Q: What does r2SCAN give for monoclinic Sr2SiO6C [P21]?
A: The cell volume per atom is 13.8 Å³/atom.

Task: estimate the PBE result for rhombohedral Pb4LiCs3 [R3m].
Answer: calculated minimum direct energy gap 0.91 eV

Q: What does r2SCAN give for trigonal ScLi3Sb2 [P-3m1]?
A: The formation energy is -0.86 eV per atom.

Q: What does r²SCAN+rVV10 give for Li6RhBr8 [I4/mmm]?
A: The cell volume per atom is 21.1 Å³/atom.

Q: What does r²SCAN+rVV10 give for rhombohedral TlNi3GeS2 [R-3m] (remark: the magnetic order is undecided)?
A: The maximum magnetic moment on an individual atom is 0.12 Bohr magnetons, the spontaneous magnetization is 0.05 T, the magnitude of the spin polarisation P at the Fermi energy is 9 % and the FM stabilisation energy against the most favourable competing order is 0.0 meV per magnetic atom.

Q: What does a learned potential, harmonic, on a structure that the potential relaxed and DFT didn't give for trigonal Au3RbS2 [P-3m1] (element: Rb)?
A: The lowest Γ-point optical phonon frequency from a machine-learned potential (negative if imaginary) is 48 1/cm, the highest Γ-point phonon frequency without LO-TO splitting (machine-learning potential) is 352 1/cm, the minimum phonon frequency over cell-doubling q-points with a machine-learned interatomic potential (negative values denote imaginary frequencies) is 25 1/cm, the MLIP minimum phonon frequency ω_min (negative if imaginary, otherwise 0) is 0 1/cm, the maximum phonon frequency (machine-learning potential) is 359 1/cm and the average vibrational frequency calculated with a machine-learned force field is 141 1/cm.

Q: What does r2SCAN give for tetragonal Sr2Sb [I4/mmm]?
A: The formation energy is -1.05 eV per atom.

Task: estimate the r²SCAN+rVV10 result for Sr2CrSbO6 [Fm-3m].
Answer: formation energy -2.63 eV per atom

Q: What does r²SCAN+D4 give for triclinic Hg7O6Cl2 [P-1]?
A: The cell volume per atom is 18.8 Å³/atom.

Task: estimate the r²SCAN+U result for orthorhombic VLi2Cl4 [Imma].
Answer: net spin moment 0.00 μB/atom

Q: What does PBE give for hexagonal Al2Ni3Y [P6/mmm]?
A: The cell volume per atom is 15.1 Å³/atom.

Task: estimate the HSE06 result for cubic MgLaCsF6 [F-43m].
Answer: calculated minimum direct energy gap 9.22 eV, crystal density 4.07 g/cm³ and decomposition energy (negative if stable) 80 meV atom⁻¹

Task: estimate the r2SCAN result for orthorhombic strontium perchlorate [Fddd].
Answer: calculated band gap 6.53 eV

Q: What does r²SCAN+rVV10 give for MgGe2N2 [P-3m1]?
A: The net spin moment is 0.00 μB/atom.

Experimentally, CaLa2S4 (Th3P4 type, I-43d) has a band gap of 2.7 eV (powder).
Task: estimate the HSE06 result for orthorhombic calcium lanthanum sulfide [Pbam].
Answer: calculated minimum direct energy gap 2.20 eV

Q: What does r²SCAN+U give for triclinic Ni2K3O5 [P-1]?
A: The crystal density is 3.23 g/cm³ and the decomposition energy (negative if stable) is 68 meV atom⁻¹.

Q: What does r2SCAN give for orthorhombic AgP2O6 [Pbam]?
A: The maximum magnetic moment on an individual atom is 0.51 Bohr magnetons, the spontaneous magnetization is 0.00 T and the FM stabilisation energy against the most favourable competing order is -45 meV per magnetic atom.

Task: estimate the HSE06 result for orthorhombic AlSI [Pca21].
Answer: calculated minimum direct energy gap 4.21 eV

Q: What does r2SCAN give for rhombohedral Lu3Rb2AsS4 [R-3m]?
A: The net spin moment is 0.00 μB/atom.

Q: What does HSE06 give for rhombohedral Mn2SeS [R3m]?
A: The calculated band gap is 3.05 eV.

Task: estimate the r²SCAN+U result for monoclinic CrNa2Cl4 [P21/c].
Answer: formation energy -1.77 eV per atom

Task: estimate the r²SCAN+rVV10 result for triclinic TaAgF9 [P1] (remark: the magnetic order is undecided).
Answer: maximum magnetic moment on an individual atom 0.52 Bohr magnetons, spontaneous magnetization 0.08 T and FM stabilisation energy against the most favourable competing order 0.0 meV per magnetic atom

Task: estimate the r²SCAN+U result for WF4 [Fmmm].
Answer: maximum magnetic moment on an individual atom 0.87 Bohr magnetons, spontaneous magnetization 0.00 T and FM stabilisation energy against the most favourable competing order -59 meV per magnetic atom

Task: estimate the r2SCAN result for cubic MnCr [Pm-3m].
Answer: G-modulus 63 GPa and E 151 GPa

Task: estimate the r2SCAN result for Li2Al4O7 [C2/m].
Answer: K_0 172 GPa

Task: estimate the r²SCAN+U result for monoclinic Ni2CsF8 [P2/m].
Answer: crystal density 3.75 g/cm³ and decomposition energy (negative if stable) 35 meV atom⁻¹

Q: What does r²SCAN+U give for brownmillerite ScFeSr2O5?
A: The net spin moment is 0.00 μB/atom.

Task: estimate the LAK result for orthorhombic ZnSr2P2 [Cmc21].
Answer: formation energy -1.09 eV per atom

Q: What does PBE give for cubic OsKO3 [Pm-3m]?
A: The crystal density is 7.67 g/cm³, the decomposition energy (negative if stable) is 58 meV atom⁻¹, the cohesive energy per atom is 4.96 eV per atom and the Fermi-level density of states is 0.58 per eV per atom.

Q: What does r²SCANh give for triclinic MoSnSiO7 [P1]?
A: The calculated minimum direct energy gap is 3.91 eV, the calculated energy gap including spin-orbit interaction is 3.88 eV, the crystal density is 4.75 g/cm³ and the decomposition energy (negative if stable) is 87 meV atom⁻¹.

Task: estimate the HSE06 result for triclinic Fe3Sm4GeO12 [P1].
Answer: crystal density 6.32 g/cm³ and decomposition energy (negative if stable) 57 meV atom⁻¹

Task: estimate the r2SCAN result for tetragonal NiZr6Si2 [I4/m].
Answer: net spin moment 0.00 μB/atom